Simulation summary

According to GGA-PBEsol, monoclinic InGa3As4 (Cm) has a lattice constant a of 15.18 Å, a lattice constant b of 4.080 Å, a lattice constant c of 7.068 Å, a density of 5.340 g/cm³, a mean distance to the nearest neighbour of 2.482 Å and a β of the conventional cell of 117.6 °. According to MACE-MPA-0+D3(BJ) (machine-learned potential), monoclinic Zn2InAlGa2O8 (Cm) has a formation energy of -2.1 eV/atom.